TaNbV2O10 in P1, neutral O vacancy (site 8 of 10), 28-atom cell, from the pure elements / r2SCAN / E_form 1.80 eV
WPt₁₂ in Im3̄, neutral C in an interstitial position (Cᵢ), W-rich limit, 26-atom supercell / WC (remark: doubtful: it includes the strain energy of another functional's geometry) / E_form 1.58 eV
TlAsTe₂ in R3m, neutral Te antisite on the Tl site (Te_{Tl}), 28-site supercell, all Δμ = 0 relative to the elemental phases / TM (remark: doubtful: it includes the strain energy of another functional's geometry) / E_form 0.80 eV
TaMoCo₅Al in Amm2, neutral Al antisite on the Co site (Al_{Co}) (site 3 of 3), 32-site supercell, all Δμ = 0 relative to the elemental phases / HSE06 (remark: doubtful: it includes the strain energy of another functional's geometry) / E_form -0.88 eV
GaF₃ in Cmcm, neutral vacancy on the F sublattice (V_{F}) (site 2 of 4), Ga-rich limit, 24-atom supercell / r²SCAN+D4 / E_form 2.10 eV
Ca₆NbO₈ in Fm3̄m, neutral vacancy on the Ca sublattice (V_{Ca}), 30-site supercell, all Δμ = 0 relative to the elemental phases / PBEsol / E_form 1.33 eV
La₆Al₂O in Fm3̄m, neutral Al antisite on the La site (Al_{La}), 36-site supercell, all Δμ = 0 relative to the elemental phases / r2SCAN (remark: doubtful) / E_form 0.45 eV
MgAgF₄ in P2₁/c, neutral vacancy on the Ag sublattice (V_{Ag}), 24-site supercell, all Δμ = 0 relative to the elemental phases / rev-vdW-DF2 (remark: doubtful: it includes the strain energy of another functional's geometry) / E_form 3.11 eV
TaNbO5 in Pm, neutral Ta vacancy, 28-atom cell, from the pure elements / revTPSS (remark: doubtful: it includes the strain energy of another functional's geometry) / E_form 16.61 eV
LiIr2AgO6 in R3, neutral Ag-on-Li antisite, 40-atom cell, from the pure elements / LDA (remark: doubtful: it includes the strain energy of another functional's geometry) / E_form 3.74 eV
Cs₃Rb₂CuSb₂ in R3̄m, neutral vacancy on the Sb sublattice (V_{Sb}), 32-site supercell, all Δμ = 0 relative to the elemental phases / HSE06 (remark: doubtful: it includes the strain energy of another functional's geometry) / E_form 3.66 eV
Ti₁₀Al₃Sb₃ in P6̄2m, neutral Sb antisite on the Al site (Sb_{Al}), 32-site supercell, all Δμ = 0 relative to the elemental phases / PET-OMAD-S (machine-learned potential) / E_form -0.78 eV